Computed values

hydroxylated monoclinic HfO2(-111), with 2.3 terminal OH and 2.3 bridging OH per nm², band of the bend of OH bonded to Al and Hf (mixed with the Al-C stretch of CH3 bonded to Al and Hf; the lower in wavenumber of 2 such; one mode per cell) at the reacting site after the step O-H* + AlMe3 → O-AlMe2* + CH4, 1.3 nm² cell by r2SCAN+rVV10 (remark: such values missed their lab check in r2SCAN+rVV10; the product may have lower forms) -> harmonic vibrational frequency 554 cm^-1
F-terminated Si(111) (one F per surface Si atom), etch step Cl2(g) → Cl (on a further Si) + Cl (on a further Si), with the surface's Si-Si and Si-Si parted, and Si-F formed (the first reaction of Cl2 near the Si-Si back bond of (*Si)SiF3; once the site has reacted with 2 F2), supercell cross-section 1.15 nm² by transition-state theory on rev-vdW-DF2//r2SCAN+rVV10 (remark: r2SCAN+rVV10 missed its lab check on barriers; an adsorbed atom starts beneath the surface; another bond may react more easily) -> common logarithm of the rate in s⁻¹ per empty site for crossing the barrier from the gas at 1 Torr and 25 °C -11.1, common logarithm of the rate in s⁻¹ per empty site for crossing the barrier from the gas at 1 Torr and 250 °C -5.5, common logarithm of the rate in s⁻¹ per empty site for crossing the barrier from the gas at 1 Torr and 600 °C -2.3, log₁₀ of the surface reaction rate constant k (s⁻¹) from the adsorbed state at 25 °C -4.2, log₁₀ of the surface reaction rate constant k (s⁻¹) from the adsorbed state at 250 °C 2.5
Ni (Fm-3m, #225), close-packed step with a triangular microfacet (type B) between (111) terraces, non-reconstructed (331) vicinal slab, 1 ML step height, 5.0 Å terrace width by PBEsol (remark: such dipoles came out smaller than the few measured ones) -> electric dipole moment of one repeat length of step (positive for work function change ΔΦ < 0) 0.156 D
clean Ge(100)-p(2×2) (buckled dimers) + 6.3 HF/nm², recoil ejection of GeF2 from the surface, surface-normal impulse toward the vacuum on all of GeF2, linked to the slab by 2 Ge–Ge bonds, its Ge located 3.38 Å below the uppermost atom, 1.28 nm² cell at 0 K by r2SCAN (remark: this method missed its lab check on differences between elements' cohesive energies) -> single-point removal energy of neutral GeF2 with no geometry optimization 2.75 eV
interstitially incorporated Mo in amorphous Na2Si2O5, charge state 0, averaged over cells by r2SCAN (remark: not checked against measurements; a learned potential made the glass; a lower path may be missing; a saddle is unconfirmed; an electronic state is unsure) -> overall barrier to travel 10 Å from the most stable position 3.87 eV
Ir(cod)* → Ir(cyclo[CCH2CH2CHCHCH2CH2CH])* + H* on Ir(100), cod: 1,5-cyclooctadiene by r2SCAN+rVV10//rev-vdW-DF2 (remark: this method puts whole depositions too far uphill) -> surface reaction energy ΔE, each adsorbate in its own cell -0.46 eV
Al3Cu2 (P-3m1, #164), self-supporting film (orientation (0001), thickness 1 nm), atomic layers: 10, termination: Al on Cu (both surfaces), as-cut outer layer spacing: 0.95 Å by r2SCAN -> DOS at E_F 0.447 states/(eV atom)
hydroxylated alpha-phase Al2O3 (0001) with 15.3 × 10¹⁴ bridging OH groups per cm², Nb atom (bonded to 5 O, and to O of the surface) of intact adsorbed Nb(OEt)5, coverage = 0.73/nm2 by PBEsol ΔSCF on r2SCAN+rVV10 geometries (remark: its lab check passed, but had no case like this; its calibration, in a metal, may not carry over; less sure, as electrons probably drifted into a level that the hole pulls down; less sure for a transition metal in a compound) -> Nb 3d5/2 BE (vs. E_vac of the adsorbate-free surface, one-point calibration to experiment) 210.89 eV
intermediate in the gas-phase ligand metathesis Hf(CH3O)2(CH3)2 + Al(CH3)3 → Hf(CH3O)(CH3)3 + Al(CH3O)(CH3)2, spin singlet, original and newly formed bonds coexisting by r2SCAN-D4//ωB97X-D3(BJ) (remark: not checked against measurements) -> enthalpy relative to the separated reactants at 298 K -108.7 kJ mol⁻¹
rhombohedral AlLaO3, H_i-N_O associate, charge 0, atom: O with 2 Al at 1.91 Å and 4 La at 2.44 to 2.82 Å, 4.7 Å from the defect by HSE06 ΔSCF on r2SCAN geometries (remark: such values missed their lab check) -> O 1s XPS chemical shift relative to the defect-free host 0.09 eV
zinc-blende GaP, O_P-Cd_Ga associate, charge -2, Cs symmetry, local vibrational mode: the only one by PBEsol at r2SCAN's lattice -> harmonic wavenumber for a supercell of 64 lattice sites with single-k-point sampling 535 cm^-1
transition state of the first step in aqueous-phase Sc-N cleavage of the ScN model compound ScF2(H2O)-NHSc(OH)2(H2O) by HF plus H3O⁺, 3 further explicit waters, etchant at 1 mol/L, its parts already together, a path on which the metal first binds the new group; at this point: Sc-F forms by ωB97M-V/SMD//B3LYP-D4 -> bond order (Wiberg) of the Sc–N linkage to the departing fragment 0.49, central Sc atomic charge (IAO) 1.50 e, leaving N atom charge (IAO) -1.00 e, Wiberg bond index of the forming Sc–F bond 0.07
beta-Ga2O3 (C2/m, #12), Va_O-Al_Ga associate, CN(O site) = 3 Ga at 1.91 Å on average, CN(Ga site) = 6 O at 2.00 Å on average, total moment 1 μ_B in the +1 charge state and 0 μ_B in the 0 charge state, using the metastable structure of the 0 charge state by HSE06 (remark: one charge is never the lowest (negative U); the pair isn't bound at some charges; the host also self-traps holes; such energies were too low in their lab check) -> vertical emission energy for radiative hole capture at charge state 0 0.99 eV, vertical photoionization energy for hole emission from charge state +1 4.07 eV
gaseous chlorodimethylindium (InMe2Cl), In atom (bonded to 2 C and Cl), isolated-molecule calculation by all-electron r2SCAN ΔSCF on r2SCAN+rVV10 geometries (remark: its lab check passed, but lacked some of these elements) -> ΔCEBE(In 3d5/2) relative to In bonded to 3 C in gas-phase InMe3 0.98 eV
near-interfacial V_O in Si0.75Ge0.25(001)/SiO2/HfO2 (Si0.75Ge0.25 pseudomorphic to Si), 1.3 Å inside the amorphous SiO2 layer, measured from interface 1 with the upper (001) face of Si0.75Ge0.25 by TASK (remark: one site in one model; one charge is only metastable; the same calculation in HSE06 missed its lab check) -> Fermi level position above the Si0.75Ge0.25 VBM where the stable charge state changes between +2 and +1 -0.23 eV, Fermi level position above the Si0.75Ge0.25 VBM where the stable charge state changes between +2 and 0 -0.88 eV, Fermi level position above the Si0.75Ge0.25 VBM where the stable charge state changes between +1 and 0 -1.54 eV
wurtzite AlN (P6_3mc, #186), N_i-B_Al associate, charge 0, spin 1/2, about Cs symmetry, nucleus: N with 1 N at 1.36 Å, 1 B at 1.51 Å and 3 Al at 2.07 to 2.29 Å, part of the defect and with the most spin by HSE06 -> PAW-sphere p spin population of the atom 0.396 electrons
zinc-blende GaAs, Si_Ga-Mg_Ga associate, charge 0, Cs symmetry, atom: the defect's Mg, with 4 As as neighbours by r2SCAN -> Einstein wavenumber ν̃_E in the stiffest direction with the remaining atoms held fixed 303 cm^-1, Einstein-oscillator wavenumber ν̃_E for one atom vibrating along its second-stiffest axis in an otherwise rigid lattice 298 cm^-1, single-atom vibrational frequency in the softest direction with all other atoms frozen 285 cm^-1
alpha-quartz SiO2 (P3221), Hf on Si's site next to Sn on Si's site, charge +1, spin 1/2, about C1 symmetry by PBEsol on HSE06 geometries -> net unpaired spin on all hafnium atoms combined -0.01 electrons, net unpaired spin on all oxygen atoms combined 1.02 electrons, net unpaired spin on all silicon atoms combined 0.00 electrons, net unpaired spin on all tin atoms combined -0.01 electrons
N-doped monoclinic Hf0.5Zr0.5O2 (P21/c) with N on 3.12% of anion sites and charge-compensating vacancies on 1.56% of O sites, polar-phase (111) in-plane lattice, ε_∥ = +2%, this phase in its lowest-energy epitaxial orientation, single quasirandom Hf16Zr16O61N2 supercell by r2SCAN+rVV10 -> density (ρ) 8.191 g/cm^3, effective polar vibrational mode frequency 342 cm^-1
bulk NiO (Fm-3m), etch reaction NiO(s) + 2 HCl(g) + 2 CO(g) → NiCl2(CO)2(g) + H2O(g) by rev-vdW-DF2//r2SCAN+rVV10 (remark: only r2SCAN+rVV10 has a lab check's verdict) -> ΔE_rxn per atom removed (overall reaction) -1.79 eV
SiHCl2 adsorbed on Ru/Si-terminated CsCl-type RuSi(110) precovered with 2.1 tmm per nm², 0.97 nm² cell, tmm: trimethylenemethane by optB88-vdW//rev-vdW-DF2 (remark: the same calculation in rev-vdW-DF2 missed its lab check on clean surfaces) -> formation energy referenced to gas-phase HCl, SiH4 and H2 -3.17 eV, change in adsorbate binding energy from the clean surface (positive = weakened, negative = strengthened) -0.11 eV
amorphous In-Zn oxide (In:Zn = 1:1), In atom (bonded to 5 O; 3.54 Å from the defect) at interstitial H (charge -1; as H on metal; nearest metals Zn at 1.7 Å, Zn at 1.8 Å, Zn at 2.8 Å, Zn at 3.1 Å and In at 3.5 Å) by LAK on r2SCAN geometries (remark: such values missed their lab check, which had only other elements; a learned potential made the glass; usually not the lowest form at this charge) -> C_Q(¹¹⁵In) 206 MHz
MgO (Fm-3m, #225), decohesion between adjacent (111) planes, interlayer spacing 1.21 Å at the cut, O termination on one face and Mg on the other by r2SCAN -> decohesion stress at 1.4 Å opening without atomic relaxation 53.2 GPa, decohesion stress at 1.9 Å opening without atomic relaxation 19.7 GPa, decohesion stress at 2.6 Å opening without atomic relaxation 6.38 GPa, decohesion stress at 3.6 Å opening without atomic relaxation 2.21 GPa
Si-doped BAs (F-43m, 5.7×10²⁰ cm⁻³, 1.56% of B sites substituted), neutral dopants arranged periodically, fixed undoped r2SCAN cell, without spin-orbit interaction by TASK on r2SCAN geometries (remark: the same calculation in HSE06 missed its lab check) -> electron optical mass (pristine host, rigid-band model, same carrier concentration) 0.312 m_e, bare plasma frequency ω_p of the pristine host under rigid-band n-type doping to the same carrier density 1.59 eV
Al2Pt (Fm-3m, #225), randomly located platinum vacancy defects (V_Pt), defect-to-lattice-site ratio 5.8:100, corresponding to 17% of the platinum positions by r2SCAN on PBEsol geometries -> DOS at E_F 0.38 states/(eV atom)
polar orthorhombic (Pca21) HfO2 with Ti on 12.5% of the cation sites, (111) film at 0% biaxial strain, one quasi-random Hf28Ti4O64 cell by r2SCAN+rVV10 -> average polar anion displacement relative to the fluorite structure 0.280 Å
porous OSG low-k dielectric (SiCOH) with Si:CH3 = 3:2 (represented by Si27C18O45H54), reaction Si-CH3 + H2S → Si-SH + CH4 of one molecule with one Si-CH3 bond, at one 1.84 Å bond picked as typical, with the attacked Si bonded to O at 1.62, O at 1.62, O at 1.64 and C at 1.84 Å, and the leaving C to H at 1.09, H at 1.09, H at 1.09 and Si at 1.84 Å at angles of 111°, 111° and 111° to the bond by r2SCAN+rVV10 (remark: the glass is a bond-switching model) -> zero-point energy correction to the pre-reaction complex energy (relative to the free gas and the empty glass) 0.05 eV, zero-point energy (ZPE) contribution to the transition state energy, referenced to the isolated molecule and the empty glass 0.00 eV, ΔZPE of reaction (free gas + empty glass → reacted glass + gas-phase by-product) 0.07 eV
Mo (Im-3m), randomly placed Mn atoms on Mo sites, 3.0 per 100 lattice sites, begun with parallel moments by PBEsol -> typical nearest-neighbour Mn–Mn separation 5.29 Å, typical interatomic distance from manganese to the closest molybdenum atom 2.68 Å, typical nearest-neighbour Mo–Mo separation 2.69 Å
zircon-type ZrSiO4, point defect Bi_Si by DD-RSH-CAM (remark: this method missed its lab check on levels) -> full width at half maximum of the emission band at 300 K for electron capture at charge 0 0.76 eV
W substituting for Al at the coincidence interface of NiAl(110) with N-terminated wurtzite AlN(000-1), one solute atom per 0.93 nm², matched at 8:11 surface cells, rotated by 12.4°, AlN strained by 3.7% and -2.7% by r2SCAN (remark: not checked against measurements; an idealized interface, with no sites tried inside the AlN; the conductor would break within itself first) -> E_seg,FS (substitutional site in bulk NiAl, solute on the NiAl fracture surface, negative if favourable) -0.51 eV
Br loss from MoO2Br2* to give MoO2Br* and Br* on the Si-terminated (110) facet of Mo3Si already carrying 8.9 Si adatoms per nm², cell cross-section 1.35 nm^2 by harmonic transition-state theory on rev-vdW-DF2 (remark: this method missed its lab check on clean surfaces' barriers; may be too fast, as any rise to the separated fragments isn't counted) -> base-10 logarithm of the forward reaction rate constant in s⁻¹ at 200 °C 10.0, base-10 logarithm of the forward reaction rate constant in s⁻¹ at 300 °C 10.5, base-10 logarithm of the forward reaction rate constant in s⁻¹ at 400 °C 10.8, log10 of the probability of reaction per surface impingement from the gas at 300 °C 0.0
amorphous InGaZnO4 with 6.9 OH/nm², band of the bend of OH bonded to Ga (the lower in wavenumber of 2 such; one mode per cell) at the reacting site before the step O-H* + O-ZnEt* → (O)2Zn* + C2H6 (earlier: ZnEt2 binds at O-H and loses Et as C2H6), supercell cross-section 1.2 nm² by r2SCAN+rVV10 (remark: such values missed their lab check in r2SCAN+rVV10; one small patch, and a learned potential made the glass) -> harmonic vibrational frequency 825 cm^-1